| crystal | case | method | remark | surface-normal component of the infrared intensity per cell [km/mol] |
|---|---|---|---|---|
| hydroxylated α-cristobalite SiO₂(101) (single silanols, 4.9 OH/nm²) | band of the Hf-O stretch of OH bonded to Hf (one mode per cell) at the reacting site before the step O-HfCl2(OH)* + H2O → O-HfCl(OH)2* + HCl (earlier: HfCl4 binds at O-H and loses Cl as HCl, then H2O replaces the grafted group's Cl with OH, releasing HCl), cell area 1.6 nm² | rev-vdW-DF2 | not checked against measurements; less sure, as it couples to atoms that were held | 0.4 |